Calculated properties

Ag3CuIn4Te8 (P-4, no. 81), As_Te (next to 1 Ag, 1 Cu and 2 In), 1-in-16 replacement by r²SCAN+rVV10 => substitution energy 0.9 eV
Cr2Pt6B (Fm-3m, no. 225) by DFT-PBEsol => spin polarisation near the Fermi level 80.50 %, G_VRH 63.06 GPa, Hill Young's modulus E_H 173.9 GPa, elastic modulus C11 332.9 GPa, elastic modulus C12 192.5 GPa, elastic modulus C44 58.69 GPa